| formula | space group | method | result |
|---|---|---|---|
| Ta2Al4C5 | R-3m | PBEsol | logarithmic average frequency of the Eliashberg function α²F(ω) with spin-orbit effects 20.6 meV; defect-free London length λL with spin-orbit effects included 90 nm; ξ0 (clean limit, with SOC) 116 nm; Fermi-surface variation of the superconducting energy gap Δ, spin-orbit interaction included 27 %; λep⟨(ħω)²⟩ including spin–orbit effects 825 meV² |
| tetragonal WSi2 | I4/mmm | PBEsol | logarithmic average frequency of the Eliashberg function α²F(ω) with spin-orbit effects 23.7 meV; λep⟨(ħω)²⟩ including spin–orbit effects 81 meV² |